Simulation summary

InSe (0001) (P-6m2) on an orthorhombic Ca3SiO (110) substrate; r2SCAN+rVV10 with HSE06 band edges; barrier height for holes going from the film to the substrate: -1.09 eV; barrier height for electrons going from the substrate to the film: -0.54 eV
Ge (001)/Re2P interface; r2SCAN with HSE06 band edges (remark: this method failed its lab check); Schottky barrier Φn: 0.61 eV; Schottky barrier Φp: 0.05 eV
Nb(110) on OsO2(101) (rutile structure); r2SCAN+rVV10 (remark: this method failed its lab check); W_sep: 4.53 J/m2; work of adhesion (limited to the metal's work of cohesion): 4.53 J/m2; contact angle (CA): 34 degrees
GaN/In0.25Ga0.75N (substrate: Mg0.1875Zn0.8125O(0001)); HSE06 with spin–orbit coupling; barrier height for electrons going from the first layer to the second layer: -0.565 eV; computed band gap Eg of the first layer: 3.029 eV; computed band gap Eg of the second layer: 2.290 eV
film of crystalline NbZr on a-Al2O3; DFT (r2SCAN) (remark: a learned potential made the glass; this method failed its lab check); effective metal work function: 3.824 eV
tetragonal RuIn3 (101)/cubic GaAs (110) stack; r2SCAN+rVV10; W_sep: 1.39 J/m2; minimum distance across the interface d_min: 2.52 Å; interfacial dipole energy: -0.50 eV
cubic GeTe (110)/cubic CsCl (110) stack; r2SCAN+rVV10; W_sep: 0.32 J/m2; minimum distance across the interface d_min: 3.34 Å; interfacial dipole energy: 0.95 eV
orthorhombic W2C (010)/orthorhombic Ta5B6 (010) stack; r2SCAN+rVV10; minimum distance across the interface d_min: 1.62 Å
C49 ZrSi2 (021)/rhombohedral RbTbSe2 (10-14) stack; r2SCAN+rVV10; minimum distance across the interface d_min: 2.95 Å; interfacial dipole energy: 1.22 eV
Fe (110) bonded to ZnF2 (110) (rutile structure); r2SCAN+rVV10 with HSE06 band edges; Schottky barrier Φn: 1.59 eV
Au (001) bonded to HfO2 (101) (tetragonal zirconia structure); r2SCAN+rVV10; film–substrate separation: 2.06 Å
rutile IrO2 (110)/tetragonal Ba2OTe (001) stack; r2SCAN+rVV10; minimum distance across the interface d_min: 2.42 Å; interfacial dipole energy: 2.52 eV